DFT results

Formula  Symmetry  Method  Total magnetic moment per atom [Bohr magnetons per atom]
ordered NaCrP₀.₂₅As₀.₇₅  Pmm2  LDA  0.73